DFT results

At the r²SCAN-D4/SMD//B3LYP-D4 level, the aqueous cleavage of the Si-O bond of Si(OSiH3)(OH)2-OSiH3 (a cluster model of SiO2) by two HF (3 further explicit waters, etchant at 1 mol/L, its parts already together, associative path) (remark: this method missed its lab check; the change with temperature is unreliable) shows a log10 of the Eyring rate per bond in s⁻¹ (80 °C, 1 mol/L of preassociated etchant) of 2.9. According to PBE0-D3(BJ), gaseous Te(NEtMe)2 has a Te-N distance (centre to ligand) of 2.003 Å, an intrinsic atomic orbital charge on the central Te of 0.59 e and a Bader charge on the central Te of 0.92 e. According to LAK with a full core hole on r²SCAN geometries, an O atom (neighbours Zn at 1.91 Å (which has 4 O), In at 2.05 Å (5 O), In at 2.26 Å (6 O)) in amorphous In-Ga-Zn-O (In:Ga:Zn = 1:1:2) (defect-free, quenched sample 1, 1 eV broadening, energy scale calibrated to ZnO's measured peak) (remark: such values missed their lab check; a learned potential made the glass) has an onset of the O K-edge absorption (where the cross-section reaches 0.25 Mb) of 530.97 eV, a centroid of the O K-edge absorption (over 528 to 548 eV) of 538.21 eV, a peak energy of the O K-edge absorption (1st of 4 peaks) of 533.3 eV, a peak energy of the O K-edge absorption (2nd of 4 peaks) of 536.2 eV, a peak energy of the O K-edge absorption (3rd of 4 peaks) of 538.7 eV and a peak energy of the O K-edge absorption (4th of 4 peaks) of 546.7 eV. At the PBE0-D3(BJ)//ωB97X-D3(BJ) level, gaseous [GaH3]2 (name: gallium trihydride dimer) shows a vertical ionization energy of 10.67 eV. According to LAK on r²SCAN geometries, an O atom (bonded to 1 In, 1 Ga and 1 Zn; 2.49 Å from the defect) at an O vacancy holding two H (charge +2; as one H on metal and a hydroxyl; the missing O was bonded to 2 In and 1 Zn; nearest metals In at 2.1 Å, Zn at 2.1 Å, In at 2.2 Å, Ga at 2.9 Å and Zn at 3.4 Å) in amorphous InGaZnO4 generated with a cooling rate of 3 K/ps (remark: such values missed their lab check; a learned potential made the glass) has a quadrupole coupling C_Q of ¹⁷O of 4.68 MHz. According to B2GP-PLYP-D3(BJ)//ωB97X-D3(BJ), dissociative electron ionisation of an isolated SnH3 molecule giving neutral SnH2, H⁺ and 2 outgoing electrons (remark: not checked against measurements) has a thermochemical threshold energy at 0 K of 15.52 eV. According to HISS, oxygen vacancy (V_O) in the vicinity of the Al2O3/Si(001) interface (4.3 Å into the amorphous Al2O3 from interface 1, the upper (001) face of Si against Al2O3, at a site bonded to 3 Al) (remark: one site in one model; one charge is only metastable; includes a wider rearrangement of the stack; not converged with the cell's size; an unsure charge correction; a lower structure may be missing; the same calculation in HSE06 missed its lab check) has a transition level above valence band of Si (+2/+1) of 2.33 eV. According to PBEsol on r²SCAN+rVV10 geometries, perovskite CaTiO3 with 2 La for Ca and 2 Sc for Ti in 8 formula units (one quasi-random cell, stress-free, space group P1, pseudocubic axes a ≤ b ≤ c) (remark: this method missed its lab check) has an optical permittivity along a of 5.74, an optical permittivity along b of 5.67 and an optical permittivity along c of 5.63. At the B2GP-PLYP-D3(BJ)//ωB97X-D3(BJ) level, the gas-phase dissociative ionization e⁻ + BCl(OtBu) → BCl⁺ + OtBu + 2 e⁻ (remark: not checked against measurements) shows a thermochemical threshold energy at 0 K of 14.10 eV. At the r2SCAN meta-GGA level, interstitial F at the metastable form of the coincidence interface of C54 TiSi2(001) with N-terminated wurtzite AlN(000-1) (one solute atom per 0.79 nm², matched at 4:9 surface cells, rotated by 0.1°, AlN strained by 2.5% and 1.9%, with a the shortest axis and c the longest) (remark: this method missed its lab check; an idealized interface, with no sites tried inside the AlN; the clean interface may be only metastable; a lower, rearranged form on a fracture surface isn't counted; the conductor would break within itself first; includes a transfer of charge that parted faces wouldn't have) shows a Rice-Wang change in the work of separation per solute atom (negative if embrittling) (solute on the AlN fracture surface) of 1.51 eV and a change in the work of separation per area (solute on the AlN fracture surface) of 0.31 J/m². According to r²SCAN+rVV10, the reaction O-H* + Ru(EtCp)2 → O-Ru(EtCp)* + EtCpH (Ru(EtCp)2 = bis(ethylcyclopentadienyl)ruthenium) at a full inhibitor layer of octylphosphonic acid (bound by OctPO3H2 + OH* → PC8H18O3* + H2O; 0.7 per nm²) on methylated a-SiO2 (SiOCH model) with 2.8 Si-CH3 and 1.4 OH per nm² (1.45 nm² cell) (remark: one patch of a glass that a learned potential made; the slab may have a lower form) has a reacting H-C distance at the transition state of 1.35 Å, a reacting Ru-O distance at the transition state of 2.14 Å, a reacting O-H distance at the transition state of 1.26 Å, a reacting Ru-C distance at the transition state (shortest of 5) of 2.17 Å and a reacting Ru-C distance at the transition state (longest of 5) of 2.99 Å. At the LAK on r²SCAN geometries level, an O atom (bonded to 2 In, 1 Ga and 1 Zn; to 1 In, 1 Ga and 1 Zn without the defect; 3.74 Å from the defect) at interstitial H (charge +1; as a hydroxyl; nearest metals In at 2.3 Å, Ga at 2.6 Å, In at 2.6 Å, In at 2.7 Å and Ga at 2.9 Å) in amorphous In-Ga-Zn-O (In:Ga:Zn = 2:2:1) (remark: such values missed their lab check; a learned potential made the glass) shows a quadrupole coupling C_Q of ¹⁷O of 2.61 MHz. At the DD-RSH-CAM level, a B substitutional on Te in hexagonal MoTe2 shows a highest stable charge of 0.00 e and a lowest stable charge of -1 e. According to B3LYP-D4/C-PCM, the first intermediate in the aqueous cleavage of the Hf-O bond of Hf(OH)3-OHf(OH)3 (a cluster model of HfO2) by oxalic acid (3 further explicit waters, etchant at 1 mol/L, a path on which the metal first binds the new group; at this point: with the bond whole and a new group other than water on the metal) has a Hf-O distance (bond to the leaving group) of 2.176 Å. According to r²SCAN+rVV10, layered hexagonal Al0.75Sc0.25N alloyed with Gd (2.08% of the cation sublattice), flat layers imposed (stress-free, one quasi-random Al35Sc12GdN48 cell) has an effective coordination number of N of 4.5 and a mean bond length of N of 2.002 Å. At the PBE0-D3(BJ)//ωB97X-D3(BJ) level, gaseous Ni(allyl)2 (name: bis(allyl)nickel) (remark: not checked against measurements) shows a vertical ionization energy of 7.24 eV, an adiabatic electron affinity of 0.01 eV and an anion vertical detachment energy of 1.07 eV.